Computed values

Task: estimate the DFT (LDA) result for a C atom occupying a S lattice site in S2Sn [I41/amd] (substitution level 1/16).
Answer: theoretical E_gap (HOMO-LUMO) 0.273 eV

Q: What does SG4 give for a P atom occupying a S lattice site (site 3 of 4) in Pb7S8Sn [P4/mmm] (substitution level 1/16)?
A: The theoretical E_gap (HOMO-LUMO) is 0.000 eV.

Q: What does r²SCAN+rVV10 give for a neutral Co monovacancy in CoCuNiO4 [Imma] (28 atoms per supercell) (remark: doubtful: the cells may be in different spin or electronic states, so their differences needn't come from the stated change)?
A: The theoretical E_gap (HOMO-LUMO) is 0.000 eV.

Task: estimate the r²SCAN+D3(BJ) result for a Fe atom occupying a Te lattice site in hexagonal GaTe [P63/mmc] (substitution level 1/16) (remark: doubtful: the moment doesn't fit the electron count, so bands are partly filled on this k-mesh).
Answer: theoretical E_gap (HOMO-LUMO) 0.000 eV